Simulation summary

transition-state theory on r2SCAN+rVV10 predicts that the reaction Hf-O + H2O → Hf-OH + H-O of one molecule with one Hf-O bond in Hf₂Si₂O₅N₂ in non-crystalline form (one site selected as typical, initial bond length 2.36 Å, attacked Hf linked to 6 O and 1 N, leaving-group O to 3 Hf at 91° and 124° to the bond being broken) (remark: not checked against measurements; a learned potential made the glass; other bonds change too; no tunnelling or back reaction) has a log₁₀ A (pre-exponential factor A in s⁻¹, with zero-point correction, 25 °C) of 14.4, a log₁₀ A (pre-exponential factor A in s⁻¹, with zero-point correction, 400 °C) of 13.4 and a log₁₀ A (pre-exponential factor A in s⁻¹, with zero-point correction, 900 °C) of 13.2.

harmonic free energies on RPBE//rev-vdW-DF2 gives an adlayer of atomic O on Co/Si-terminated CoSi2(110) (1.21 nm² cell) (remark: not checked against measurements; rough, and ignores reactions; a lower bound, as no denser layer was counted) an equilibrium coverage at 200 °C and 10 Pa O₂ of 19.8 per nm², an equilibrium coverage at 300 °C and 10 Pa O₂ of 19.8 per nm² and an equilibrium coverage at 400 °C and 10 Pa O₂ of 19.8 per nm².

ωB97M-V//ωB97X-D3(BJ) predicts that the gas-phase reaction Hf(CH3O)3Cp + HOSiH2OSiH2OH → Hf(OSiH2OSiH2OH)(CH3O)3 + CpH (second reactant: a molecular model of a pair of neighbouring silanols; surface modeled: silica) (remark: another of the model's groups binds in the highest saddle, which may lie too low) has an Eckart-barrier tunneling enhancement factor at the highest saddle point at 100 °C of 1, an Eckart-barrier tunneling enhancement factor at the highest saddle point at 200 °C of 1, an Eckart-barrier tunneling enhancement factor at the highest saddle point at 300 °C of 1 and an Eckart-barrier tunneling enhancement factor at the highest saddle point at 400 °C of 1.

DD-r2SCAN gives a P_Ga center in GaAs (M_tot = 1 μ_B at q = +1, M_tot = 0 μ_B at q = 0, metastable state at q = 0) (remark: the same atoms are lower as another defect) a (+1/0) level relative to the valence band maximum of 0.97 eV and a (+1/0) level's depth below the conduction band minimum of 0.38 eV.